DFT results

compound  system  functional  remark  domain wall width (2ξ, tanh profile) [Å]
the 180° domain wall on (100) in tetragonal PbTiO3  at +1% biaxial strain across the polar axis  r²SCAN+rVV10  this method missed its lab check  3.8